DFT results

We ran PBE+D3(BJ) on neutral antisite sulfur on the molybdenum sublattice in trigonal NbMoS₄ in P3̄m1 (36 atoms/cell) (remark: doubtful) and found that its density of states within about 0.4 eV of the Fermi level is 0.458 states/eV per atom.
We ran rev-vdW-DF2 on monoclinic Pd₂SeS₃ in Pc (remark: doubtful: it relaxed to a cell whose proportions differ from the given one's by over 8%) and found that its density of states within about 0.4 eV of the Fermi level is 0.343 states/eV per atom.
When an antimony-for-tin substitution (next to 4 Si) in trigonal Sn₂Ge₃Si₇ in P3m1 (on 1 of 6 sublattice sites) is calculated with GGA-PBEsol, the density of states within about 0.4 eV of the Fermi level is 0.203 states/eV per atom.
When rhombohedral K₄PCl in R3̄m is calculated with PBE+D3 (remark: doubtful), the density of states within about 0.4 eV of the Fermi level is 0.153 states/eV per atom.
We ran GGA-PBEsol on a (101̄0)-oriented surface of hexagonal tungsten mononitride (WN) in P6₃mc (t_film = 10.0 Å) and found that its density of states within about 0.4 eV of the Fermi level is 0.604 states/eV per atom.
We ran GGA-PBE on neutral antisite thallium on the palladium sublattice (12-fold site) in tetragonal Pd₅TlAs in P4/mmm (28 atoms/cell) and found that its density of states within about 0.4 eV of the Fermi level is 0.304 states/eV per atom.
We ran GGA-PBE on ZrTiSi2 in Pmn21 and found that its density of states within about 0.4 eV of the Fermi level is 0.383 states/eV per atom.
When SnC2Si9 in Cm is calculated with rev-vdW-DF2, the density of states within about 0.4 eV of the Fermi level is 0.264 states/eV per atom.
We ran GGA-PBE on hexagonal YRu₃B₂ in P6/mmm and found that its density of states within about 0.4 eV of the Fermi level is 0.664 states/eV per atom.
When a platinum-for-iron substitution (8-fold site) in tetragonal Fe₅Rh₄Co in P4/m (20% Pt doping) is calculated with GGA-PBE (remark: doubtful: the average over energy may be far from the value at the Fermi level itself, and can even change the other way), the density of states within about 0.4 eV of the Fermi level is 1.008 states/eV per atom and the spin polarisation near the Fermi level is -23.32 %.
When NbPbS2 in P63/mmc is calculated with LDA, the density of states within about 0.4 eV of the Fermi level is 0.295 states/eV per atom.
When P substituting for N in rock-salt TiN in Fm-3m (1 in 16) is calculated with GGA-PBE, the density of states within about 0.4 eV of the Fermi level is 0.434 states/eV per atom.
We ran GGA-PBE on Cl substituting for C (next to 4 Hf and 2 Ta) in Hf4TaC5 in I4/m (5% Cl) and found that its density of states within about 0.4 eV of the Fermi level is 0.188 states/eV per atom.
When a tantalum-for-molybdenum substitution (site 2 of 2) in trigonal W₃Mo₂C₂P₃ in P3m1 (16.7% Ta doping) is calculated with SCAN, the density of states within about 0.4 eV of the Fermi level is 0.328 states/eV per atom.
When a gallium-for-tin substitution (next to 4 C) in hexagonal Sn₃C₂Ge in P6₃mc (16.7% Ga doping) is calculated with r²SCAN, the density of states within about 0.4 eV of the Fermi level is 0.119 states/eV per atom.
When neutral antisite molybdenum on the tungsten sublattice in hexagonal WMo₃N₄ in P6̄m2 (32 atoms/cell) is calculated with r²SCAN, the density of states within about 0.4 eV of the Fermi level is 0.399 states/eV per atom.
When cubic WGe in P2₁3 is calculated with PW91, the density of states within about 0.4 eV of the Fermi level is 0.601 states/eV per atom.
When SnGe9 in Cm is calculated with GFN1-xTB (tight binding), the density of states within about 0.4 eV of the Fermi level is 0.076 states/eV per atom.
We ran r2SCAN+rVV10 on rhombohedral Al₃In in R3̄m (with -1.5% equibiaxial strain applied parallel to (111)) and found that its density of states within about 0.4 eV of the Fermi level is 0.390 states/eV per atom.
We ran r2SCAN+rVV10 on alpha-tin monoxide in P4/nmm and found that its density of states within about 0.4 eV of the Fermi level is 0.034 states/eV per atom.
When a bismuth-for-niobium substitution (next to 3 C and 2 N) in hexagonal Nb₃VC₂N₂ in P6̄m2 (16.7% Bi doping) is calculated with LDA, the density of states within about 0.4 eV of the Fermi level is 0.497 states/eV per atom.
We ran GGA-PBEsol on monoclinic HfTa₃O₈ in C2/m and found that its density of states within about 0.4 eV of the Fermi level is 0.439 states/eV per atom.
We ran GGA-PBEsol on monoclinic HfZr₂TiN₄ in P2/m and found that its density of states within about 0.4 eV of the Fermi level is 0.363 states/eV per atom.
When Bi2Ta3NbGe4Sb2 in I4mm is calculated with r²SCAN, the density of states within about 0.4 eV of the Fermi level is 0.268 states/eV per atom.